Calculations on MoSeS (Pnnm) with DFT-r2SCAN yield a magnetic moment of 0.00 μB per atom. With DFT-r2SCAN, we obtain for Zr2MoCN (Pmma) a magnetic moment of 0.00 μB per atom. With DFT-r2SCAN, we obtain for GdSnTaO6 (Pna2_1) (remark: the magnetic order is undecided) a magnetic moment of 0.00 μB per atom. With DFT-r2SCAN, we obtain for LiMg6InS8 (Fm-3m) a magnetic moment of 0.00 μB per atom.